* InO₂SZr₄ (space group P6̄m2): SevenNet-0 (machine-learned potential) volume 16.3 Å³/atom
* MgPScY₂ (space group P4/mmm): DFT (r2SCAN) (remark: without LO-TO splitting) top optical phonon 454 cm-1